{"formula": "La3AlO6", "sg": "Cmc21", "xc": "r2SCANh", "heat of formation [eV/atom]": -3.66}
{"formula": "yttrium borate", "sg": "No. 167", "xc": "HSE06 hybrid DFT", "net spin moment [μ_B/atom]": 0.00}
{"formula": "HfSiO4", "sg": "I41/amd", "xc": "r2SCAN, Reuss's bound at 300 K", "Reuss bulk modulus KR at 300 K (r2SCAN) [GPa]": 229.1}
{"formula": "CdAlSbTe", "sg": "No. 160", "xc": "r2SCANh, of the electrons alone, at long wavelengths", "n_max − n_min": 0.052, "refractive index n": 2.919}
{"formula": "Al₂Si₂O₇", "sg": "No. 15", "xc": "harmonic phonons in HSE06 (as a correction to r2SCAN's)", "average phonon frequency (HSE06) [cm⁻¹]": 540, "zero-point vibrational energy calculated with HSE06 [meV atom⁻¹]": 100.3, "minimum phonon frequency over cell-doubling q-points from HSE06 (negative values denote imaginary frequencies) [cm⁻¹]": 97, "upper limit of the phonon spectrum calculated with HSE06 [cm⁻¹]": 1187, "1D u_rms (O, 0 K, HSE06) [angstrom]": 0.0534, "average O force constant calculated with the HSE06 hybrid functional [N/m]": 371}
{"formula": "Sc₂MoO₆", "sg": "No. 136", "xc": "HSE06 hybrid DFT", "net spin moment [μ_B/atom]": 0.00}
{"formula": "Ca₂Pd₂Cd", "sg": "No. 15", "xc": "r2SCAN meta-GGA", "electrical resistivity due to phonon scattering at 300 K in the direction of highest conductivity (r²SCAN plus any spin-orbit coupling correction) [uOhm cm]": 12.22}
{"formula": "CoSb2O6", "sg": "P42/mnm", "xc": "r2SCAN+U", "net spin moment [μ_B/atom]": 0.00}